DFT results

clean RuAl(110), C atom (bonded to 3 H and N; one of 6 alike) of intact adsorbed Al(NMe2)3, adsorbed at a surface density of 1.00 × 10¹⁴ per cm² | r2SCAN+rVV10 | shortest bond length C-H: 1.09 Å | longest bond length C-H: 1.10 Å | bond length C-N: 1.47 Å | height above the adsorbate-free surface's top heavy atom: 3.0 Å
bare Si(100), with buckled dimers (p(2×2)), C atom (in C4H10AlO; bonded to 3 H and Al) of reacted AlMe2(OiPr) (split into C4H10AlO (on Si) and CH3 (on Si)), coverage 0.85 per nm² | r2SCAN+rVV10 (remark: other products may be lower) | shortest bond length C-H: 1.09 Å | longest bond length C-H: 1.10 Å | bond length C-Al: 1.94 Å | height above the adsorbate-free surface's top heavy atom: 2.0 Å